* Sc4Pt3Zn (R-3m): r2SCAN Drude plasma energy ħΩ_p 4.67 eV, Fermi velocity vF (rms) 5.00 ×10⁵ m/s, product of electrical resistivity ρ and carrier mean free path λ 12.2 ×10⁻¹⁶ Ω m², smallest principal plasma frequency 4.28 eV, largest intraband plasma frequency 4.85 eV, resistivity–mean free path product along the best axis 11.3 ×10⁻¹⁶ Ω m²
* Zr3RhGa3Ge2 (P-62m): r2SCAN Drude plasma energy ħΩ_p 2.84 eV, Fermi velocity vF (rms) 3.10 ×10⁵ m/s, product of electrical resistivity ρ and carrier mean free path λ 22.9 ×10⁻¹⁶ Ω m², smallest principal plasma frequency 2.20 eV, largest intraband plasma frequency 3.11 eV, resistivity–mean free path product along the best axis 20.7 ×10⁻¹⁶ Ω m²
* ScZnGe (P63/mmc): r2SCAN Drude plasma energy ħΩ_p 2.49 eV, Fermi velocity vF (rms) 4.95 ×10⁵ m/s, product of electrical resistivity ρ and carrier mean free path λ 40.1 ×10⁻¹⁶ Ω m², smallest principal plasma frequency 1.90 eV, largest intraband plasma frequency 2.74 eV, resistivity–mean free path product along the best axis 33.3 ×10⁻¹⁶ Ω m²
* Fe2Ni8Pd (C2/m): r2SCAN Drude plasma energy ħΩ_p 5.29 eV, Fermi velocity vF (rms) 3.85 ×10⁵ m/s, product of electrical resistivity ρ and carrier mean free path λ 10.4 ×10⁻¹⁶ Ω m², smallest principal plasma frequency 5.07 eV, largest intraband plasma frequency 5.56 eV, resistivity–mean free path product along the best axis 9.62 ×10⁻¹⁶ Ω m²
* Sc2ZrCu9 (R-3m): r2SCAN Drude plasma energy ħΩ_p 3.76 eV, Fermi velocity vF (rms) 3.12 ×10⁵ m/s, product of electrical resistivity ρ and carrier mean free path λ 11.7 ×10⁻¹⁶ Ω m², smallest principal plasma frequency 3.74 eV, largest intraband plasma frequency 3.77 eV, resistivity–mean free path product along the best axis 11.1 ×10⁻¹⁶ Ω m²
* ScTiCoNi (F-43m): r2SCAN Drude plasma energy ħΩ_p 3.91 eV, Fermi velocity vF (rms) 2.94 ×10⁵ m/s, product of electrical resistivity ρ and carrier mean free path λ 11.0 ×10⁻¹⁶ Ω m², transport spin polarisation 57 %
* MgAg2Ga (P4/mmm): r2SCAN Drude plasma energy ħΩ_p 8.43 eV, Fermi velocity vF (rms) 12.9 ×10⁵ m/s, product of electrical resistivity ρ and carrier mean free path λ 9.13 ×10⁻¹⁶ Ω m², smallest principal plasma frequency 8.16 eV, largest intraband plasma frequency 8.96 eV, resistivity–mean free path product along the best axis 8.40 ×10⁻¹⁶ Ω m²
* ScZrMnCo3 (R3m): r2SCAN Drude plasma energy ħΩ_p 3.30 eV, Fermi velocity vF (rms) 3.02 ×10⁵ m/s, product of electrical resistivity ρ and carrier mean free path λ 15.2 ×10⁻¹⁶ Ω m², smallest principal plasma frequency 3.29 eV, largest intraband plasma frequency 3.31 eV, resistivity–mean free path product along the best axis 15.1 ×10⁻¹⁶ Ω m²